*HN(CH₃)₂ → *N(CH₃)₂ + *H on the Al/Ir-terminated IrAl(110) facet by harmonic transition-state theory on RPBE//rev-vdW-DF2 -> log10(kf/s⁻¹) at 200 °C 4.3, log10(kf/s⁻¹) at 300 °C 5.8, log10(kf/s⁻¹) at 400 °C 6.8, log10 of the backward rate constant in site⁻¹ s⁻¹ at 300 °C and unit coverages 7.7, log10 of the reactive sticking coefficient at 300 °C -7.8
single Ga atom on free-standing graphene with a divacancy, 4 rim atoms replaced by N and O in turn by r2SCAN+rVV10 (remark: not checked against measurements) -> out-of-plane migration barrier through the layer from the landing site 1.77 eV
amorphous oxide of In and Ga in the atomic ratio 3:1, O atom (bonded to 3 In and 1 Ga at 2.08 to 2.14 Å), no defects, quench #2 by LAK on r2SCAN geometries (remark: such values missed their lab check; a learned potential made the glass) -> NQCC C_Q for ¹⁷O -2.01 MHz
gaseous Re(OH)2, name: dihydroxorhenium by ωB97M-V//ωB97X-D3(BJ) (remark: not checked against measurements; a ground state's spin is unsure) -> adiabatic ionization energy 7.64 eV, EA_v 0.48 eV
t-ZrO₂:La (P42/nmc) with 6.25% La on the cation sublattice and 1.56% charge-compensating V_O on the O sublattice, cell and ions relaxed to zero stress, single Zr₃₀La₂O₆₃ SQS cell by HSE06 on r2SCAN+rVV10 geometries (remark: not checked against measurements) -> highest occupied electronic level measured from that of the polar Pca2_1 structure, with energies lined up at the anions -0.05 eV, CBM relative to the polar Pca21 phase's CBM, anion-aligned 0.55 eV
Si, complex of iron in an interstitial position and hydrogen in an interstitial position (Feᵢ–Hᵢ), N↑ − N↓ equivalent to 2 μB at q = +1 and 3 μB at q = 0, higher-lying local minimum at q = +1 by HSE06 hybrid DFT -> (+/0) donor level above the valence band 0.20 eV, (+/0) donor level below the conduction band 0.94 eV
amorphous oxide of Ga and Zn in the atomic ratio 2:1, O atom (bonded to 2 Ga and 1 Zn at 1.86 to 1.98 Å), no defects, quench #1 by r2SCAN with semicore states (remark: such values missed their lab check; a learned potential made the glass) -> NQCC C_Q for ¹⁷O 3.69 MHz
ZnO, complex of a sulfur-on-oxygen substitution and a tin-on-zinc substitution (SO–SnZn), charge +2, C3v symmetry, local vibrational mode: the 2nd highest of 2 found about its light atoms, 2-fold degenerate, in a phonon gap by r2SCAN meta-GGA (remark: further local modes may be missing) -> KE(defect S)/KE(mode) 0.75, largest single-atom fractional contribution to the mode kinetic energy among the 3 Zn neighbors 2.29 Å away from the S of the defect 0.06, mode KE fraction on one Zn at 2.29 Å from defect S (2nd highest of 3 values) 0.06, kinetic energy fraction of the mode localised on the 3rd largest contributor of the 3 Zn neighbours at 2.29 Å from the defect S 0.06